Simulation summary

| formula | symmetry | functional | result |
|---|---|---|---|
| C12H8N4Nd2O14 | C2/c, no. 15 | r2SCAN+rVV10 | mean Nd Bader volume 16.0 Å^3; mean C Bader volume 7.2 Å^3; mean O Bader volume 16.4 Å^3; mean N Bader volume 14.6 Å^3; mean H Bader volume 3.0 Å^3 |
| Rb3Tl3SrBr8 | R-3m, no. 166 | r2SCAN+rVV10 | mean Rb Bader volume 29.1 Å^3; mean Tl Bader volume 33.7 Å^3; mean Sr Bader volume 19.4 Å^3; mean Br Bader volume 43.5 Å^3 |
| Y3ScS6 | Pnnm, no. 58 | DFT (r2SCAN) | mean Y Bader volume 14.3 Å^3; mean Sc Bader volume 9.9 Å^3; mean S Bader volume 26.2 Å^3 |
| NaSrBi | P-62m, no. 189 | r2SCAN+rVV10 | mean Na Bader volume 10.7 Å^3; mean Sr Bader volume 23.6 Å^3; mean Bi Bader volume 64.7 Å^3 |
| Y2Pt3ZnAl4 | P-4m2, no. 115 | DFT (r2SCAN) | mean Y Bader volume 15.7 Å^3; mean Pt Bader volume 33.8 Å^3; mean Zn Bader volume 18.9 Å^3; mean Al Bader volume 7.9 Å^3 |
| SrCaAsI | R3m, no. 160 | r2SCAN+rVV10 | mean Sr Bader volume 20.6 Å^3; mean Ca Bader volume 15.3 Å^3; mean As Bader volume 44.7 Å^3; mean I Bader volume 50.9 Å^3 |
| SrMn(PO4)2 | P-3, no. 147 | r2SCAN+U | mean Sr Bader volume 17.2 Å^3; mean Mn Bader volume 6.5 Å^3; mean P Bader volume 2.8 Å^3; mean O Bader volume 14.0 Å^3 |
| La11Ag4Al9 | Cmmm, no. 65 | DFT (r2SCAN) | mean La Bader volume 24.9 Å^3; mean Ag Bader volume 26.2 Å^3; mean Al Bader volume 29.1 Å^3 |